DFT results

scandium monotelluride (ScTe) [#194]; HSE06; density of states within about 0.4 eV of the Fermi energy 0.491 states/eV per atom
GdInAl<sub>2</sub> [#123]; r²SCAN (remark: doubtful: it includes the strain energy of another functional's geometry); heat of formation -0.39 eV atom⁻¹
GeBi<sub>2</sub>S<sub>2</sub>Te<sub>2</sub> [#44]; WC (remark: doubtful: it includes the strain energy of another functional's geometry); heat of formation -0.13 eV atom⁻¹
TiPtNiCd [I-4m2]; MACE-MPA-0 (machine-learned potential); heat of formation -0.44 eV atom⁻¹
CsAuTe [#63]; mTASK; hole eff. mass (directional harmonic avg.) 0.907 m_0
NbSeSH [#160], 2/2 superlattice; HSE06+D3(BJ); mean atomic volume 14.8 A^3/atom
BaCaO4 [Cmmm], 1 + 1 superlattice; GGA-PBEsol; CBM effective mass 0.65 m_0
ScAlTe<sub>2</sub> [#187], 2/2 superlattice; GGA-PBEsol; polycrystalline transverse sound velocity 2.434 km/s; θ<sub>D</sub>^el 273.5 K
Sr4CdInSi2 [Pmm2], 2 + 2 superlattice; r²SCAN; mean nearest-neighbour (NN) distance of cadmium for a coordination number of 2 2.712 angstrom
Cd<sub>2</sub>HgSe<sub>2</sub>Te [#44]; r²SCAN; mean atomic volume 31.0 A^3/atom
Y2Ir2AlGa2 [Cm]; MACE-MPA-0 (machine-learned potential); incompressibility 99 GPa
Sn3Ge3S2Se2Te2 [Pmm2], 1 + 1 superlattice; AM05 (remark: doubtful: it includes the strain energy of another functional's geometry); heat of formation -0.21 eV atom⁻¹